Simulation summary

Formula & Symmetry & Functional & Calculated density [g/cm3] & ΔE vs. competing phases [meV atom⁻¹] & Atomization energy per atom [eV/atom] & DOS at EF [per eV per atom] \\
\hline
CuRu2Br6 & Cm & DFT-r2SCAN & 5.70 & 54 & 3.08 & 0.67 \\